First-principles data

Zr3HfN4 (Pmm2); r2SCAN meta-GGA; intrinsic resistivity at 300 K 20.3 μΩ·cm
MgIn2Te4 (I-42m); DFT-LDA; atomic volume 33.6 Å³ per atom
GaGeP (P3m1); r2SCAN+SOC; harmonic average of the effective mass of holes over crystal directions 0.148 mₑ
Mg2AuNi (P4/mmm); HISS; density of states within about 0.2 eV of the Fermi energy 0.336 states/eV per atom; avg. Fermi velocity vF 9.526 10⁵ m/s
PtGeSi (P4/nmm); r2SCAN meta-GGA; density of states within about 0.2 eV of the Fermi energy 0.320 states/eV per atom; isotropically averaged Drude plasma energy 5.787 eV; Drude plasma frequency for light polarized in the basal plane 5.646 eV; c-axis Drude plasma frequency 6.061 eV; ρ0λ averaged over transport directions 13.14 10⁻¹⁶ Ω m²; basal-plane resistivity scaling figure of merit (ρ0λ) 14.04 10⁻¹⁶ Ω m²
B3AlN3As (Amm2), external pressure of 1.5 GPa; r2SCAN meta-GGA; atomic volume 9.0 Å³ per atom
Sr3La2O5Te (P4/mmm); SevenNet-l3i5 (machine-learned potential) (remark: doubtful: it relaxed to a cell whose proportions differ from the given one's by over 8%; without LO-TO splitting); highest-frequency Γ mode without LO–TO splitting 427 cm^-1
Mg4Sc4ZnNi (Cmmm); HSE06 hybrid DFT; formation energy from the elements -0.20 eV per atom
MgYZn2Al (I-4m2); HSE06 hybrid DFT (remark: without LO-TO splitting); highest-frequency Γ mode without LO–TO splitting 291 cm^-1
Ru7Co (Fm-3m); HSE06 hybrid DFT; isotropic Poisson ratio (VRH) 0.232; aggregate compressional wave velocity VP 7.239 km s⁻¹; vt (polycrystal) 4.276 km s⁻¹; Debye temperature ΘD from the average sound velocity 601.5 K
Ba4PC (P2/m); HSE03+SOC; theoretical energy gap 0.00 eV
Sr4RuN4 (C2/c); AM05 (remark: doubtful: it includes the strain energy of another functional's geometry); formation energy from the elements -0.71 eV per atom
Cu2InGaS4 (I-42m); r2SCAN meta-GGA; electron effective mass m* 0.13 mₑ
Rh2ZnAl (Fm-3m), ε_[001] = +2%, uniaxial; DFT (PBEsol); density of states within about 0.2 eV of the Fermi energy 0.284 states/eV per atom; avg. Fermi velocity vF 7.570 10⁵ m/s; strain energy Es 3.460 meV/atom; applied uniaxial stress (σ > 0 for tension) 4.135 GPa
SnPbHgO2Cl2 (Cm); r2SCAN meta-GGA; atomic volume 22.0 Å³ per atom
Sc3CoAl3Ge2 (P-62m); r2SCAN meta-GGA (remark: without LO-TO splitting); highest-frequency Γ mode without LO–TO splitting 389 cm^-1
CoSc3N (Pm-3m); r2SCAN+SOC (remark: doubtful); density of states within about 0.2 eV of the Fermi energy 0.992 states/eV per atom; maximum local spin moment 1.858 μ_B; highest atom-resolved orbital moment mL in absolute value 0.069 μ_B
CaS (P6_3/mmc), ε_[11-20] = +0.5%, uniaxial; DFT-LDA; theoretical Eg (direct) 2.592 eV [experiment: unstrained CaS (NaCl structure, Fm-3m): smallest direct gap = 5.34 eV (2 K, at X)]
Rb3La3S3Te2Se (Cm); SevenNet-0 (machine-learned potential); bulk modulus B 27 GPa
MgZn2Se3 (I-4m2), under biaxial strain of -1% in the (001) plane; HSE06 hybrid DFT; theoretical Eg (direct) 2.771 eV
IrRhSn4 (P4/mmm); r2SCAN meta-GGA; formation energy from the elements -0.35 eV per atom
TaMo2Mn (Immm); MACE-MPA-0 (machine-learned potential); Hill shear modulus 86.46 GPa; Hill-averaged Young's modulus 232.9 GPa; isotropic Poisson ratio (VRH) 0.347; aggregate compressional wave velocity VP 5.634 km s⁻¹; vt (polycrystal) 2.728 km s⁻¹; Debye temperature ΘD from the average sound velocity 367.8 K
Pd2AgAl (P4/mmm); DFT (PBEsol); density of states within about 0.2 eV of the Fermi energy 0.295 states/eV per atom; avg. Fermi velocity vF 8.852 10⁵ m/s; Hill shear modulus 56.57 GPa; Hill-averaged Young's modulus 151.7 GPa; elastic stiffness constant C11 233.5 GPa; elastic stiffness constant C12 107.0 GPa
BaZrN2 (P4/nmm); optB88-vdW; atomic volume 18.3 Å³ per atom